Simulation summary

(001) GeMoZr surface [No. 62], 8.3 Å film by HSE12s => N(E) within ~0.2 eV of EF 0.572 states/eV per atom
Al2LaY [No. 123] by r2SCAN meta-GGA => N(E) within ~0.2 eV of EF 0.403 states/eV per atom, avg. Fermi velocity vF 5.025 10⁵ m/s
(100) GaLaRh surface [No. 129], 8.6 Å film by WC => N(E) within ~0.2 eV of EF 0.724 states/eV per atom
Ca3RhIn3Ge2 [P-62m] by r2SCAN+D3(BJ) => N(E) within ~0.2 eV of EF 0.582 states/eV per atom
Ca8Y [No. 139] by DFT-LDA => N(E) within ~0.2 eV of EF 1.527 states/eV per atom
(010) In5La6Zn surface [No. 65], 16.4 Å film by HSE06 hybrid DFT (remark: doubtful: the cells may differ in a second way, such as a distortion that only some of them made, so their differences needn't come from the stated change) => N(E) within ~0.2 eV of EF 0.353 states/eV per atom
(110) Al2CrMn surface [No. 99], 10.2 Å film by HSE06 hybrid DFT => N(E) within ~0.2 eV of EF 0.323 states/eV per atom
(001) Cu4Ni4Rh surface [No. 139], 7.0 Å film by GGA-PBEsol => N(E) within ~0.2 eV of EF 1.332 states/eV per atom, maximum atom-resolved spin moment 0.356 Bohr magnetons
(100) Au2Mg2Y surface [No. 139], 4.0 Å film by r2SCAN+SOC => N(E) within ~0.2 eV of EF 0.741 states/eV per atom
(010) Al2Au2Zn surface [No. 59], 8.7 Å film by HSE06 hybrid DFT => N(E) within ~0.2 eV of EF 0.295 states/eV per atom
Sc5ZrRh4 [P4/mmm] by v2-sregTM => N(E) within ~0.2 eV of EF 0.661 states/eV per atom
Ta3C2 [R-3c], (10-11) surface, 9.0 Å film by DFT-LDA => N(E) within ~0.2 eV of EF 0.548 states/eV per atom